Within DFT (PBEsol), wurtzite Al0.67Sc0.33N with Y on 8.33% of the cation sites ((0001) film at 0% biaxial strain, one quasi-random Al28Sc16Y4N48 cell, uniform polarization reversal through the layered hexagonal structure) is found to have a spontaneous polarization Ps (half the switched charge along c) of 98.9 μC cm⁻².

Within PBEsol ΔSCF on r2SCAN geometries, F replacing O (F(O)) in wurtzite zinc oxide (charge +1, atom: Zn with 3 O at 1.92 to 1.93 Å and 1 F at 2.17 Å, 2.2 Å from the defect) (remark: such values missed their lab check, which had only other elements) is found to have a change in zinc 2p binding energy from its perfect-crystal value of 0.90 eV.

Within rev-vdW-DF2, the decomposition of surface-bound Ta(CH3O)3 to surface-bound Ta(CH3O)2 and CH3O on silicon-terminated TaSi2(10-12) (remark: this method missed its lab check; the surface itself rearranges; only an estimate, as no saddle converged) is found to have a reaction barrier measured from the adsorbed reactant of 0.63 eV.

Within PBEsol (partly with r2SCAN force constants) + T-matrix and Boltzmann transport, substitutional Zn (Zn(C)) in diamond (carbon) (charge state -2, free-carrier scattering neglected) (remark: the same calculation in r2SCAN missed its lab check on dopants that give free carriers; from a small supercell, whose images affect the defect strongly) is found to have a κL at room temperature with 1 × 10¹⁷ defects/cm³ of 2290 W/m-K, a 300 K lattice thermal conductivity at a defect density of 1E18 cm-3 of 2140 W/m-K, a lattice thermal conductivity (LTC) with 1 × 10^19 defects/cm^3 at room temperature of 1500 W/m-K and a 300 K lattice thermal conductivity at a defect density of 1E20 cm-3 of 569 W/m-K.

Within DFT (PBEsol), (112̄1)/(112̄1) symmetric tilt interface with common [11̄00] axis between two grains of hcp Ti (remark: not checked against measurements; a lower structure may exist; may depend on the cell's size) is found to have a work of separation into two free surfaces of 4.19 J m-2.

Within r2SCAN+rVV10, an As dangling bond (backed by three Ga) near the interface of HfO2 on GaAs(110) (1.2 Å into the GaAs from interface 2, the lower (110) face of GaAs against HfO2, total charge 0, reaction: As• + H2 → As-H + H) (remark: one path at one site in one model; the released atom ends up bonded, not free; not checked against measurements) is found to have an energy barrier from the initial state to the transition state of 0.75 eV, a backward barrier of 0.77 eV and a reaction energy ΔEr (EFS − EIS) of -0.02 eV.

LuNiB4 [Pbam] (r2SCAN structure, axes c < a < b) was studied in DFT (PBEsol), where its product of bulk resistivity and electron mean free path for current along a, with constant mean free path equals 18.4 ×10⁻¹⁶ Ω m², its ρ₀λ product along b (constant mean free path approximation) equals 31.3 ×10⁻¹⁶ Ω m², its resistivity–mean free path product for transport along c, constant-λ approximation equals 10.9 ×10⁻¹⁶ Ω m² and its ρ×λ figure of merit (constant mean free path, from the isotropic average of the conductivity tensor) equals 16.8 ×10⁻¹⁶ Ω m².

Al on Si's site next to interstitial H in 4H-SiC [P63mc] (in its lowest form at each charge) was studied in DFT (r2SCAN) (remark: not checked against measurements), where its lowest eigenvalue of the elastic dipole tensor in charge state 0 (positive for lattice expansion) equals 6.1 eV, its median of the three elastic dipole tensor eigenvalues for the defect with charge 0 (positive when the crystal tends to expand) equals 9.6 eV and its maximum eigenvalue of the elastic dipole tensor Pij for q = 0 (positive = expansive) equals 12.4 eV.